MS0 predicts that NaSnF2Br in P21/m, No. 11 (remark: doubtful: it includes the strain energy of another functional's geometry) has a formation energy of -2.04 eV per atom. MACE-MPA-0 (machine-learned potential) predicts that ZrV3Mo2N6 in P3m1, No. 156 has a formation energy of -0.79 eV per atom. r2SCAN meta-GGA predicts that SrSc4Zn5 in P4/mmm, No. 123 has a formation energy of -0.34 eV per atom. MACE-MPA-0 (machine-learned potential) gives Ni2In2Bi in P3m1 a formation energy of -0.04 eV per atom. HSE06 hybrid DFT predicts that Cu8GaSi2 in Immm, No. 71 has a formation energy of -0.06 eV per atom. PET-OMat-S (machine-learned potential) gives NaSmSe2 in R-3m, No. 166 a formation energy of -1.70 eV per atom. SG4 predicts that Sr4PoS3 in Pm-3m, No. 221 (remark: doubtful: it includes the strain energy of another functional's geometry) has a formation energy of -1.79 eV per atom. HSE06 hybrid DFT predicts that RhPdZnAl in P4mm, No. 99 (remark: doubtful: it includes the strain energy of another functional's geometry) has a formation energy of -0.98 eV per atom. r2SCAN meta-GGA gives LaTlSSe in R3m, No. 160 a formation energy of -1.72 eV per atom. r2SCAN meta-GGA predicts that Co2Cu5 in C2/m, No. 12 has a formation energy of 0.08 eV per atom. rVV10 predicts that VTeSe4 in P-1 has a formation energy of -0.26 eV per atom. SOGGA gives SnSb3Te6 in Cm, No. 8 (remark: doubtful: it includes the strain energy of another functional's geometry) a formation energy of -0.13 eV per atom.